Calculated properties

With transition-state theory on PBEsol with r2SCAN+rVV10's prefactor, we obtain for Zr_1 on Cu(110) (remark: the same calculation in r2SCAN+rVV10 missed its lab check on barriers; the adatom is metastable, as it's lower once it enters or rearranges the surface; only a scale, as the barrier is under 3 kT) a rate per path of hopping in the easiest direction (25 °C) of 5e+11 s⁻¹, a rate per path of hopping in the easiest direction (100 °C) of 6.4e+11 s⁻¹, a rate per path of hopping in the easiest direction (250 °C) of 8.5e+11 s⁻¹ and a rate per path of hopping in the easiest direction (400 °C) of 1e+12 s⁻¹.